DFT results

formula  symmetry  functional  remark  piezoelectric stress constant (e11) [C/m2]  piezoelectric stress constant (e12) [C/m2]  piezoelectric stress constant (e13) [C/m2]  piezoelectric stress constant (e15) [C/m2]  piezoelectric stress constant (e24) [C/m2]  piezoelectric stress constant (e26) [C/m2]
Mg2ZnS3  Cc  r2SCAN  signs depend on the cell's orientation  0.21  -0.22  0.01  0.15  0.14  -0.21